One triplet O2 molecule in a-CaMgSi₂O₆ (at one cell's bottleneck, in a ring of 2 Ca, 1 Mg, 4 Si and 7 O atoms, centred 2.2 Å from the nearest atom of the undisturbed glass, closest contact O to O 2.40 Å) was studied in transition-state theory on r²SCAN+rVV10 (remark: not checked against measurements; a learned potential made the glass; bonds of the glass change; the search can miss sites where the gas takes an electron or reacts; uncertain by an order of magnitude or more; a real film may be far more permeable), where its log₁₀[P/(mol m⁻¹ s⁻¹ Pa⁻¹)] (that cell, dilute gas, 25 °C) equals -37.3, its log₁₀[P/(mol m⁻¹ s⁻¹ Pa⁻¹)] (that cell, dilute gas, 200 °C) equals -29.2, its log₁₀[P/(mol m⁻¹ s⁻¹ Pa⁻¹)] (that cell, dilute gas, 400 °C) equals -25.1 and its log₁₀[P/(mol m⁻¹ s⁻¹ Pa⁻¹)] (that cell, dilute gas, 900 °C) equals -20.8.
One N2 molecule in a-TiO₂ was studied in transition-state theory on r²SCAN on r²SCAN+rVV10 geometries (remark: not checked against measurements; a learned potential made the glass; uncertain by an order of magnitude or more; a real film may be far more permeable; in some cells the gas only turns or shifts at the saddle, or the barrier is only a lower bound for its path, or a lower path may be missing, or one of the path's saddles is unconfirmed, so the barrier may be too low), where its median log10 gas permeability over 5 cells (mol·m⁻¹·s⁻¹·Pa⁻¹, dilute limit, 25 °C) equals -90.4, its median log10 gas permeability over 5 cells (mol·m⁻¹·s⁻¹·Pa⁻¹, dilute limit, 200 °C) equals -62.8 and its median log10 gas permeability over 5 cells (mol·m⁻¹·s⁻¹·Pa⁻¹, dilute limit, 400 °C) equals -48.8.
Within transition-state theory on r²SCAN on r²SCAN+rVV10 geometries, one Kr atom in a-GeS₂ (remark: not checked against measurements; a learned potential made the glass; uncertain by an order of magnitude or more; a real film may be far more permeable; in some cells what the saddle joins is unconfirmed, or the barrier is only a lower bound for its path) is found to have a median log10 gas permeability over 5 cells (mol·m⁻¹·s⁻¹·Pa⁻¹, dilute limit, 25 °C) of -30.4, a median log10 gas permeability over 5 cells (mol·m⁻¹·s⁻¹·Pa⁻¹, dilute limit, 200 °C) of -24.4 and a median log10 gas permeability over 5 cells (mol·m⁻¹·s⁻¹·Pa⁻¹, dilute limit, 400 °C) of -21.4.
One Ar atom in a-Y₂O₃ was studied in transition-state theory on PBE0-D3(BJ) on r²SCAN+rVV10 geometries (remark: not checked against measurements; a learned potential made the glass; uncertain by an order of magnitude or more; a real film may be far more permeable; in some cells a lower path may be missing, or the gas only turns or shifts at the saddle, or the barrier is only a lower bound for its path, or one of the path's saddles is unconfirmed, so the barrier may be too low, or what the saddle joins is unconfirmed, or the top is approximate, as no saddle converged), where its median log10 gas permeability over 5 cells (mol·m⁻¹·s⁻¹·Pa⁻¹, dilute limit, 25 °C) equals -78.9, its median log10 gas permeability over 5 cells (mol·m⁻¹·s⁻¹·Pa⁻¹, dilute limit, 200 °C) equals -55.0 and its median log10 gas permeability over 5 cells (mol·m⁻¹·s⁻¹·Pa⁻¹, dilute limit, 400 °C) equals -42.9.
Within transition-state theory on PBE0-D3(BJ) on r²SCAN+rVV10 geometries, one Kr atom in a-Si:H supercell of composition H₁₂Si₁₀₈ (hydrogen atomic fraction 10%) (remark: not checked against measurements; a learned potential made the glass; uncertain by an order of magnitude or more; a real film may be far more permeable; in some cells a lower path may be missing) is found to have a median log10 gas permeability over 5 cells (mol·m⁻¹·s⁻¹·Pa⁻¹, dilute limit, 25 °C) of -91.0, a median log10 gas permeability over 5 cells (mol·m⁻¹·s⁻¹·Pa⁻¹, dilute limit, 200 °C) of -62.7 and a median log10 gas permeability over 5 cells (mol·m⁻¹·s⁻¹·Pa⁻¹, dilute limit, 400 °C) of -48.4.
Within transition-state theory on r²SCAN+rVV10, one Ar atom in a-MgAl₂O₄ (remark: not checked against measurements; a learned potential made the glass; uncertain by an order of magnitude or more; a real film may be far more permeable; in some cells a lower path may be missing) is found to have a median log10 gas permeability over 5 cells (mol·m⁻¹·s⁻¹·Pa⁻¹, dilute limit, 25 °C) of -88.7, a median log10 gas permeability over 5 cells (mol·m⁻¹·s⁻¹·Pa⁻¹, dilute limit, 200 °C) of -61.1 and a median log10 gas permeability over 5 cells (mol·m⁻¹·s⁻¹·Pa⁻¹, dilute limit, 400 °C) of -47.1.
One H2 molecule in a-SnO₂ (at one cell's bottleneck, in a ring of 4 Sn and 4 O atoms, centred 1.82 Å from the nearest atom of the undisturbed glass, closest contact H to O 1.87 Å) was studied in transition-state theory on r²SCAN+rVV10 (remark: not checked against measurements; a learned potential made the glass; bonds of the glass change; for the intact gas, which may also react with the glass; uncertain by an order of magnitude or more; a real film may be far more permeable), where its log₁₀[P/(mol m⁻¹ s⁻¹ Pa⁻¹)] (that cell, dilute gas, 25 °C) equals -49.3, its log₁₀[P/(mol m⁻¹ s⁻¹ Pa⁻¹)] (that cell, dilute gas, 200 °C) equals -36.2 and its log₁₀[P/(mol m⁻¹ s⁻¹ Pa⁻¹)] (that cell, dilute gas, 400 °C) equals -29.6.
Within transition-state theory on PBE0-D3(BJ) on r²SCAN+rVV10 geometries, one Xe atom in a-TiSi₂O₆ (remark: not checked against measurements; a learned potential made the glass; uncertain by an order of magnitude or more; a real film may be far more permeable) is found to have a median log10 gas permeability over 5 cells (mol·m⁻¹·s⁻¹·Pa⁻¹, dilute limit, 25 °C) of -60.2, a median log10 gas permeability over 5 cells (mol·m⁻¹·s⁻¹·Pa⁻¹, dilute limit, 200 °C) of -43.4, a median log10 gas permeability over 5 cells (mol·m⁻¹·s⁻¹·Pa⁻¹, dilute limit, 400 °C) of -34.8 and a median log10 gas permeability over 5 cells (mol·m⁻¹·s⁻¹·Pa⁻¹, dilute limit, 900 °C) of -26.2.
One He atom in silicon-rich hydrogenated amorphous silicon nitride (SiN:H) with 13% H (modelled as Si52N56H16) (at one cell's bottleneck, in a ring of 4 Si and 4 N atoms, centred 1.87 Å from the nearest atom of the undisturbed glass, closest contact He to N 2.01 Å) was studied in transition-state theory on r²SCAN+rVV10 (remark: not checked against measurements; the glass is a bond-switching model; uncertain by an order of magnitude or more; a real film may be far more permeable), where its log₁₀[P/(mol m⁻¹ s⁻¹ Pa⁻¹)] (that cell, dilute gas, 25 °C) equals -49.8, its log₁₀[P/(mol m⁻¹ s⁻¹ Pa⁻¹)] (that cell, dilute gas, 200 °C) equals -36.5 and its log₁₀[P/(mol m⁻¹ s⁻¹ Pa⁻¹)] (that cell, dilute gas, 400 °C) equals -29.7.
One triplet O2 molecule in Si₃₀B₈O₇₂ model of borosilicate glass with four B for every 15 Si was studied in transition-state theory on r²SCAN on r²SCAN+rVV10 geometries (remark: not checked against measurements; the glass is a bond-switching model; the search can miss sites where the gas takes an electron or reacts; uncertain by an order of magnitude or more; a real film may be far more permeable), where its median log10 gas permeability over 5 cells (mol·m⁻¹·s⁻¹·Pa⁻¹, dilute limit, 25 °C) equals -28.3, its median log10 gas permeability over 5 cells (mol·m⁻¹·s⁻¹·Pa⁻¹, dilute limit, 200 °C) equals -23.4, its median log10 gas permeability over 5 cells (mol·m⁻¹·s⁻¹·Pa⁻¹, dilute limit, 400 °C) equals -20.8 and its median log10 gas permeability over 5 cells (mol·m⁻¹·s⁻¹·Pa⁻¹, dilute limit, 900 °C) equals -18.2.